Computed values

W_Ru at the Σ5 (210)[001] STGB of CsCl-type RuAl, solute on the Ru site 2.8 Å away from the interface plane, boundary area of 1.19 nm² per solute atom / DFT (r2SCAN) (remark: not checked against measurements) / bulk-to-segregation-site energy difference for the solute, substitutional in bulk RuAl as reference (negative = exothermic segregation) -0.79 eV